{"formula": "Ru-Cu compound Ru3Cu8", "sg": "C2/m", "xc": "r²SCAN+SOC", "DOS within ~0.4 eV of E_F [states/eV per atom]": 0.937}
{"formula": "KZrTe2 (potassium zirconium telluride)", "sg": "R3m", "case": "Sb_Te center (site 2 of 2), site fraction 1/14", "xc": "HSEsol", "DOS within ~0.4 eV of E_F [states/eV per atom]": 0.390}
{"formula": "V-Ru compound V11Ru", "sg": "Immm", "xc": "GGA-PBEsol", "DOS within ~0.4 eV of E_F [states/eV per atom]": 1.312, "isotropic shear modulus μ (Hill approximation) [GPa]": 55.89, "Hill-averaged Young's modulus [GPa]": 154.1, "Poisson's ratio ν_H in the Hill approximation": 0.379, "polycrystalline longitudinal sound velocity [km s⁻¹]": 6.359, "shear sound speed (polycrystalline) [km s⁻¹]": 2.808}
{"formula": "Se6TaTe2W3", "sg": "P3m1", "xc": "r²SCAN", "DOS within ~0.4 eV of E_F [states/eV per atom]": 0.217}
{"formula": "La2Ir3PdAl4", "sg": "P-4m2", "case": "neutral Al-on-Pd antisite, 40-atom cell", "xc": "HSE06", "DOS within ~0.4 eV of E_F [states/eV per atom]": 0.508}
{"formula": "AsNb4P3", "sg": "Cm", "xc": "vdW-DF3-opt1", "DOS within ~0.4 eV of E_F [states/eV per atom]": 0.297}
{"formula": "Ta2PdS6 (tantalum palladium sulfide)", "sg": "C2/m", "case": "vanadium atom occupying a Ta lattice site, V doping level: 16.7%", "xc": "HSE06+D3(BJ)", "remark": "doubtful: the average over energy may be far from the value at the Fermi level itself, and can even change the other way", "DOS within ~0.4 eV of E_F [states/eV per atom]": 0.071}
{"formula": "CaCu2Al", "sg": "P63/mmc", "case": "neutral Ca-on-Al antisite, 32-atom cell", "xc": "HISS", "DOS within ~0.4 eV of E_F [states/eV per atom]": 0.380}
{"formula": "Ti-Pd compound TiPd2", "sg": "I4/mmm", "case": "Cd_Ti center, site fraction 1/9", "xc": "r²SCAN", "DOS within ~0.4 eV of E_F [states/eV per atom]": 0.590}
{"formula": "HfTiV2Ge2", "sg": "I4mm", "xc": "HSE06", "DOS within ~0.4 eV of E_F [states/eV per atom]": 0.415}
{"formula": "Ag2CuTiS4", "sg": "I-42m", "case": "neutral Ag vacancy, 40-atom cell", "xc": "r²SCAN", "remark": "doubtful: the average over energy may be far from the value at the Fermi level itself, and can even change the other way", "DOS within ~0.4 eV of E_F [states/eV per atom]": 0.592}
{"formula": "Al2Co2IrMn2Pt", "sg": "P-4m2", "case": "Ru_Co center (site 1 of 2), site fraction 1/8", "xc": "r²SCAN", "DOS within ~0.4 eV of E_F [states/eV per atom]": 0.436, "spin polarization near E_F [%]": 39.10, "total spin magnetic moment of the cell [μ_B]": 35.81, "largest on-site spin moment [μ_B]": 3.496}